Computed values

With r2SCAN with semicore states, we obtain for an O atom (bonded to 2 In and 1 Zn at 1.91 to 2.09 Å) in amorphous InGaZnO4 with a low mass density of 5.24 g cm⁻³ (defect-free quenched configuration #5) (remark: such values missed their lab check; a learned potential made the glass) a ¹⁷O quadrupole coupling C_Q (eQV_zz/h) of 3.21 MHz.